Simulation summary

compound, space group, theory, result
TiScLa2O6, I4/m, DFT-PBE, crystal density 6.025 g/cm^3; average nearest-neighbor distance 2.115 Å; lattice constant a 5.622 Å; unit-cell parameter c 8.139 Å; mean interatomic distance between titanium and its 6 nearest neighbouring atoms 2.010 Å; mean interatomic distance between scandium and its 6 nearest neighbouring atoms 2.086 Å
LiK2As, Cmcm, DFT-HSE06, calculated energy band gap 1.2 eV